DFT results

crystal	space group	system	functional	remark	theoretical bandgap [eV]
trigonal Sn₃S₅Se	#156	biaxially strained by +0.75% in the (0001) plane	PBE0@PBE	-	2.24
cubic AlCo₄CuSe₈	#216	uniaxial [111] strain of -1.5%, laterally clamped	GGA-PBE	doubtful: the k-points may have missed a band edge, or a crossing of bands	0.21
yavapaiite-type BaGeP2O8	C2/m	-	GGA-PBEsol	-	4.42
monoclinic ReMo₃S₄Se₄	#6	-	r2SCAN+D3(BJ)	-	0.00